Calculated properties

Q: What does DFT (r2SCAN) give for PdSr₂O₃ [Immm]?
A: The formation energy is -2.32 eV per atom.

Q: What does DFT-PBE give for NbTiHf₂N₄ [I4̄m2]?
A: The formation energy is -1.61 eV per atom.